Simulation summary

- rhombohedral Cr6PAs5 in No. 155: SevenNet-l3i5 (machine-learned potential) stiffness matrix element C44 77.69 GPa
- Au2AgSn in P-6m2: LDA density of states N(E) averaged over approximately E_F ± 0.2 eV 0.308 states/eV per atom, mean Fermi speed 11.35 10⁵ m/s
- WC-type NbN: PBEsol density of states N(E) averaged over approximately E_F ± 0.2 eV 0.124 states/eV per atom, energy per atom referenced to form 1 in space group P63/mmc -185.6 meV atom⁻¹
- monoclinic W4FeNiB4 in No. 12: r2SCAN density of states N(E) averaged over approximately E_F ± 0.2 eV 0.361 states/eV per atom